Simulation summary

## low-density amorphous structure of InGaZnO4 at 4.75 grams per cubic centimetre, O atom (bonded to 1 In, 1 Ga and 1 Zn; to 1 In, 1 Ga and 2 Zn without the defect; 2.56 Å from the defect) at an O vacancy (charge +2; the missing O was bonded to 1 In, 1 Ga and 1 Zn; nearest metals Zn at 2.3 Å, In at 3.3 Å, Ga at 3.3 Å and In at 3.6 Å)
r2SCAN results
remark: such values missed their lab check; a learned potential made the glass
quadrupole coupling C_Q of ¹⁷O: -3.45 MHz
field-gradient asymmetry η: 0.67